clean W(110) surface, reaction [C3H4F3S]* + Hf(NMe2)4 → NMe2* + [C3H4F3S]Hf(NMe2)3 (Hf(NMe2)4 = tetrakis(dimethylamido)hafnium) at a full inhibitor layer of CF3C2H4SH (bound by CF3C2H4SH → C3H4SF3* + ½ H2; 6.1 per nm²), 1.48 nm² cell
functional: r2SCAN+rVV10
remark: not checked against measurements; an inhibitor lifts off the surface, over an unknown barrier; from a constrained structure, not a true saddle
transition-state energy relative to the separated reactants: 9.35 eV
activation barrier relative to the adsorbed state: 9.96 eV

Ru(0001), with a quarter layer of O in hcp hollows (2×2), reaction Ru(tmm)(CO)3 → Ru(tmm)(CO)2* + CO* (Ru(tmm)(CO)3 = tricarbonyl(trimethylenemethane)ruthenium) at a full inhibitor layer of (dimethylamino)trimethylsilane (bound by SiMe3(NMe2) → SiC3H9* + C2H6N*; 1.1 per nm²), 1.76 nm² cell
functional: r2SCAN+rVV10
remark: not checked against measurements; the inhibitors move aside, over an unknown barrier
ΔEr for forming the adsorbed products from the non-interacting reactants: -2.25 eV

bare TiN(100), reaction ZrCp(NMe2)3 → Zr(C5H5)(NMe2)2* + NMe2* (ZrCp(NMe2)3 = (cyclopentadienyl)tris(dimethylamido)zirconium) at a full inhibitor layer of butanethiol (bound by BuSH → C4H9S* + ½ H2; 5.6 per nm²), less one molecule per cell,, 1.78 nm² cell, gas at 10 Pa
functional: transition-state theory on r2SCAN+rVV10
remark: not checked against measurements; from a constrained structure, not a true saddle; its electronic state is in doubt; the inhibitors move aside, over an unknown barrier; the reference layer relaxed to a lower form; with estimated vibrations
lg(A/s⁻¹) for the forward reaction of the adsorbed reactant, T = 250 °C: 8.1
log10(k/s⁻¹) from the adsorbed state at 250 °C: -44.0

amorphous SiO2 with 4.1 OH per nm², carrying the product of O-H* + Ru(acac)2(CO)2 → O-Ru(acac)(CO)2* + Hacac, reaction Ru(acac)(CO)2* + H2 → RuH(CO)2* + Hacac, 1.45 nm² cell
functional: r2SCAN+rVV10
remark: one patch of a glass that a learned potential made; the precursor's own reaction is doubtful; the slab has a lower form
dTS(H–O) of the bond formed in the reaction: 1.26 angstrom
dTS(Ru–H) of the bond formed in the reaction: 1.68 angstrom
H-H separation in the transition state, bond broken in the reaction: 1.11 angstrom
shorter of the two scissile ruthenium–oxygen bond distances at the transition state: 2.13 angstrom
ruthenium–oxygen distance in the transition state for the longer of the two such bonds broken in the reaction: 2.25 angstrom
lower limit on the imaginary-mode wavenumber at the TS: 1135 cm-1

amorphous HfO2 with 6.7 OH per nm², reaction O-[C4H12NSi]* + Hf(OiPr)4 → O-Hf(OiPr)3* + [C4H12NSi]OiPr (Hf(OiPr)4 = tetraisopropoxohafnium) at a full inhibitor layer of bis(dimethylamino)dimethylsilane (bound by SiMe2(NMe2)2 + H* → SiC4H12N* + C2H7N; 1.7 per nm²), 1.19 nm² cell, gas at 10 Pa
functional: transition-state theory on HSE06-D3(BJ)//r2SCAN+rVV10
remark: not checked against measurements; crowded by its periodic images; one patch of a glass that a learned potential made; with estimated vibrations
log10(k/s⁻¹) from the adsorbed state at 250 °C: -9.6

bare Cu(111), RuO4 adsorbed on a full inhibitor layer of thiophene (bound by thiophene → C4H3S* + ½ H2; 4.7 per nm²), 1.48 nm² cell
functional: r2SCAN+rVV10
remark: not checked against measurements; it binds more strongly between the inhibitors; the adsorbed precursor is ionized, so this holds only at about one per cell
E_ads of the molecule (negative = bound): -1.01 eV